titanium molybdenum nitride TiMoN2 [P-6m2, no. 187], NM calculation by HSE06 hybrid DFT → formation energy per atom -0.96 eV per atom
Al2GeTe [I-42d, no. 122] by HSEsol → calculated direct gap Eg^dir 1.53 eV, calculated band gap in the presence of spin-orbit coupling 1.37 eV, ρ 4.02 g/cm^3, energy above the convex hull of competing phases 0 meV atom⁻¹
FeSiB [Cmcm], (130) surface by r2SCAN meta-GGA → WF 4.95 eV
Nb3SBr7 [P3m1, no. 156], H interstitial by the study of a defect (r2SCAN+rVV10, against HSE06's band edges) → formation energy of the defect with the Fermi level at mid-gap, under growth conditions that favour it 1.44 eV
calcium cobalt silicide CaCo2Si3 [I4/mmm, no. 139], (116) face, NM calculation by r2SCAN meta-GGA → surface energy 1.51 J/m²
magnesium zinc germanide MgZnGe [F-43m, no. 216] by r2SCAN meta-GGA → average volume per atom 18.5 A^3/atom
zirconium titanium nitride Zr2TiN3 [P-3m1, no. 164] by r2SCAN meta-GGA → magnetic moment per atom 0.00 μB/atom
intermetallic BaAu2Ga2 [Pnma, no. 62], (302) face by r2SCAN meta-GGA → WF 3.38 eV